| Crystal | Symmetry | Method | Remark | ΔEf [eV atom⁻¹] |
|---|---|---|---|---|
| Co1 Rh8 | I4/mmm, #139 | r2SCAN meta-GGA | doubtful: it includes the strain energy of another functional's geometry | 0.07 |
| C6H22Br4N2Sn | P-1 | DFT-LDA | doubtful: it includes the strain energy of another functional's geometry | -0.47 |